Calculated properties

formula, symmetry, case, functional, remark, A_iso(¹⁸¹Ta) [MHz]
zinc-blende SiGe, F-43m, "Ta_Si center, an ordered alloy, charge -1, spin 1, about Td symmetry, nucleus: Ta with 4 Ge at 2.52 Å, part of the defect and with the most spin", PBEsol on HSE06 geometries, "transition-metal guests' couplings missed their lab check; much of the isotropic part may be the PAW potential's error; the PAW potential made test molecules' isotropic parts too large; the orbital term is left out, and may be large; the isotropic part lacks core polarization", -28.8